Simulation summary

formula; symmetry; system; observed; method; E_vac − E_F [eV]
Cs6Ti7Te14; R-3; (02-21) surface; -; r2SCAN; 3.1
(105) NbTc2 surface; I4/mmm; -; -; r2SCAN; 4.2
(411) PbPd8 surface; I4/mmm; -; -; r2SCAN; 4.8
orthorhombic CoSe2; Pnnm; (010) surface; -; r2SCAN; 4.9
(001) Ni5P3Sr surface; Cmcm; no spin; -; r2SCAN; 2.7
(11-26) HfMn2Ti4 surface; R-3m; -; -; r2SCAN; 3.4
Ce6Fe2Ga; C2/m; (31-1) surface; -; r2SCAN; 3.0
(112) CoFe4GaPt2 surface; P4/mmm; -; -; r2SCAN; 4.8
(11-20) OZr3 surface; P6_322; -; -; r2SCAN; 3.6
(20-21) LaMn2N2 surface; P-3m1; -; -; r2SCAN; 3.2
(910) Cu3Li7Na4SnTe9 surface; C222_1; -; -; r2SCAN; 4.7
(20-1) Ca6F24Pt5Rh surface; P-1; -; -; r2SCAN; 5.2
(331) InMoV2 surface; Fm-3m; -; -; r2SCAN; 4.2
hexagonal-diamond Ge; P63/mmc; (10-13) surface; Ge (Fd-3m): work function = 4.5 eV (contact potential); r2SCAN; 4.5
ZrTa2N2; R-3m; (01-15) surface; -; PBEsol; 3.3
(120) FeGe3Ni2 surface; Pnma; -; -; r2SCAN; 4.7
(001) BOV3 surface; Cmcm; -; -; r2SCAN; 3.7
MnCo2P; Fm-3m; (210) surface; -; r2SCAN; 4.1
(211) NiPd2Zn surface; Fm-3m; -; -; r2SCAN; 4.5
(112) GaIr2Mn4Ru surface; I-4m2; -; -; r2SCAN; 4.3
(001) Fe4Ni2Sb7Sc2V5 surface; I-4m2; -; -; PBEsol; 3.0
(10-17) Co2Fe5 surface; R-3m; -; -; r2SCAN; 4.9
Ti3SiO; Cmcm; (130) surface; -; r2SCAN; 3.9
(310) B2BeFe5 surface; I4/mcm; -; -; r2SCAN; 4.5